Crystal	Symmetry	System	Theory	Remark	Formation energy from the elements [eV/atom]	measured
MoReSe₄	-	atomically thin sheet	GGA-PBEsol	-	-0.42	-
LuCuPF	No. 160	-	PET-MAD-S 1.6 (machine-learned potential)	-	-1.89	-
In₂Ca₂AsSb	No. 99	-	rVV10	-	-0.55	-
rutile vanadium dioxide	No. 136	initially in the rutile phase	GGA-PBE	-	-2.36	formation enthalpy = -713 kJ/mol (tetragonal)
CdMgAuSn	No. 216	-	GGA-PBEsol	-	-0.11	-
In₂GaPAs₂	No. 44	-	PW91	doubtful: it includes the strain energy of another functional's geometry	-0.27	-
BaGe4	I4/mmm	-	GGA-PBEsol	-	-0.30	-
Cu₂InAlO₄	No. 12	-	MACE-MPA-0+D3(BJ) (machine-learned potential)	-	-1.69	-
PbAl₂HfO₆	No. 155	-	GGA-PBE	-	-2.54	-
SnMgS₂	No. 99	-	MS2	doubtful: it includes the strain energy of another functional's geometry	-0.74	-
Zr₂FeAu₃	No. 166	-	PET-OMat-S (machine-learned potential)	-	-0.16	-
ScVC₂	No. 166	-	GGA-PBE	-	-0.50	-
PtZnSn₈	No. 21	-	GGA-PBE	-	-0.10	-
YScN2	C2/m	-	rev-vdW-DF2	doubtful: it includes the strain energy of another functional's geometry	-1.98	-
half-Heusler MgAuSn	-	-	MACE-MPA-0 (machine-learned potential)	-	-0.44	-
CoPO₄ (cobalt(III) phosphate)	No. 152	-	GGA-PBE	-	-1.59	-
ZnCdSb₂O₇	No. 74	-	MACE-MPA-0 (machine-learned potential)	-	-1.49	-
Bi₃Fe₂AlO₉	No. 65	-	r²SCAN	doubtful: it includes the strain energy of another functional's geometry	-1.57	-
Al₃As₂Sb	No. 119	-	DFT-LDA	-	-0.37	-
TlAlH4	C2/c	-	GGA-PBE	-	0.11	-
Cu2SnF6	P-31m	-	PBE+D3	doubtful: it includes the strain energy of another functional's geometry	-1.80	-
Sb₇GaAs₈	No. 6	-	DFT-LDA	-	0.00	-
Co3Se4	C2/m	-	GGA-PBEsol	-	-0.33	Co0.75Se (alloy, γ): formation enthalpy = -71.4 kJ/mol, or -0.423 eV/atom (873 K result recalculated to 298 K with estimated heat capacity, isopiestic vapour pressure)
BaPbRu₂O₆	No. 44	-	revPBE	doubtful: it includes the strain energy of another functional's geometry	-1.19	-
Pt₄AgZnIn₂	No. 123	-	revTPSS	doubtful: it includes the strain energy of another functional's geometry	-0.42	-
ZrSiC₂	No. 160	-	GGA-PBEsol	-	0.03	-
K2PbGeO4	C2	-	GGA-PBEsol	-	-1.62	-
Rb₂AgSbI₆	No. 123	-	PBE+D3(BJ)	doubtful: it includes the strain energy of another functional's geometry	-1.00	-
YScIn₂N₄	No. 123	-	DFT-LDA	doubtful: it includes the strain energy of another functional's geometry	-1.08	-
VHfTaC₃	No. 164	P3̄m1 ordered phase, 17% dissimilar pairs	PET-OMAD-S (machine-learned potential)	-	-0.72	-
PbZnSeTe	Pmm2	-	PET-OMat-S+D3(BJ) (machine-learned potential)	-	-0.30	-
BaPbTi₂O₆	No. 25	-	r²SCAN	doubtful: it includes the strain energy of another functional's geometry	-3.00	-